We ran TM on zinc-blende gallium bismuthide and found that its average DOS within approximately ±0.4 eV of the Fermi level is 0.102 states/eV per atom.
When Ba2MgInAu4Zn4 (C2/m) is calculated with vdW-DF3-opt1, the average DOS within approximately ±0.4 eV of the Fermi level is 0.440 states/eV per atom.